Sb4P3I3 (Pm) (at 4 GPa) was studied in r2SCAN meta-GGA, where its density of electronic states g(E) within roughly 0.4 eV on either side of the Fermi level equals 0.220 states/eV per atom.

Ag2ClI (Amm2, #38) was studied in DFT-LDA (remark: doubtful: it relaxed to a cell whose proportions differ from the given one's by over 8%; without LO-TO splitting), where its highest Γ-point phonon frequency equals 168 cm⁻¹.

Within PET-OMAD-S (machine-learned potential), Pt4GeSi3 (Pmc21) (+1% uniaxial strain along [010]) is found to have a volume per atom of 15 Å^3/atom.

ZnPbS2 (P3m1, #156) (constrained to the PbCdS2 lattice) was studied in HSE06 hybrid DFT, where its calculated direct band gap equals 2.388 eV.